r²SCAN+rVV10 predicts that Cl6K2MgPb [P21/c, #14] has a first-neighbor distance r(Mg–Cl) of 2.50 Å, a first-neighbor distance r(Pb–Cl) of 2.86 Å and a first-neighbor distance r(K–Cl) of 3.09 Å.
r²SCAN predicts that Sr3Ag2In4 [C2/m] (remark: metallic, and in good metals electrons carry most of the heat) has a Wiedemann–Franz electronic thermal conductivity at 300 K of 19 W m-1 K-1, a bulk/shear modulus ratio of 1.64, a longitudinal wave speed cL of 3.48 km/s, a transverse acoustic velocity of 2.02 km/s, a vm of 2.24 km/s, a T_Debye of 218 K and a minimum lattice thermal conductivity of 0.45 W m-1 K-1.
r²SCAN predicts that AgIr4Y5 [P4/mmm, #123] has an interband contribution to ε2 at 0.5 eV of 95, an interband contribution to ε2 at 0.75 eV of 65, an interband contribution to ε2 at 1 eV of 51, an interband contribution to ε2 at 1.25 eV of 32, an interband contribution to ε2 at 1.5 eV of 20 and an interband contribution to ε2 at 2 eV of 8.2.
r²SCAN+rVV10 predicts that C19H14O2S3 [P-1, #2] has a mean atomic volume of 10.7 Å3/atom.
r²SCAN predicts that Ni4Y2Zr3 [P21/c, #14] has a number of electrons in occupied 4d states per Y atom of 2.1, a barycentre of the filled part of the Y 4d band referenced to the Fermi energy of -2.05 eV, a number of electrons in occupied 4d states per Zr atom of 3.2, a barycentre of the filled part of the Zr 4d band referenced to the Fermi energy of -2.06 eV, a number of electrons in occupied 3d states per Ni atom of 8.8 and a barycentre of the filled part of the Ni 3d band referenced to the Fermi energy of -2.24 eV.
r²SCAN predicts that Ni4Pt5 [I4/mmm, #139] has an unscreened free-electron (Drude) plasma energy of 5.47 eV, a minimum Drude plasma frequency over polarization directions of 5.28 eV, a −ε′/ε″ (633 nm) of 0.84, a solar absorptance of an opaque sample of 26 %, a fraction of daylight transmitted by a 10-nm-thick film of 20 % and a hyperbolic window width of 0.00 eV.
r²SCAN predicts that B2NdOs2 [Fddd, #70] has an interband contribution to ε2 at 0.5 eV of 36, an interband contribution to ε2 at 0.75 eV of 23, an interband contribution to ε2 at 1 eV of 21, an interband contribution to ε2 at 1.25 eV of 19, an interband contribution to ε2 at 1.5 eV of 20 and an interband contribution to ε2 at 2 eV of 23.
r²SCAN gives As2RhSr [Cmcm, #63] a shear modulus G of 29.0 GPa, a modulus of elasticity in tension of 78.0 GPa, a Poisson's coefficient ν of 0.35, a mass density of 6.63 g cm⁻³, a bulk modulus (K) of 84.2 GPa and a universal anisotropic index of 0.59.